Calculated properties

crystal; case; theory; remark; infrared intensity per cell for polarization perpendicular to the surface [km/mol]
(2×1) Si(001) with H termination everywhere else; band of the antisymmetric deformation of SiH3 bonded to Ge (2 modes per cell) at the reacting site after the step SiH3CH3(g) → SiH3* + CH3* (at neighbouring atoms of two dimers in one row (bare Ge and bare Ge)), in-plane cell area of 2.4 nm²; rev-vdW-DF2; "not checked against measurements; the product may have lower forms"; 3.1
amorphous SiO2 with 4.1 OH per nm²; "band of the Si-O stretch of OH bonded to Si (mixed with the motion of the slab's own bonds; one mode per cell) at the reacting site before the step O-H* + O-SiCl3* → (O)2SiCl2* + HCl (earlier: SiCl4 binds at O-H and loses Cl as HCl), 1.5 nm² cell"; r2SCAN+rVV10; "not checked against measurements; one small patch, and a learned potential made the glass"; 5.4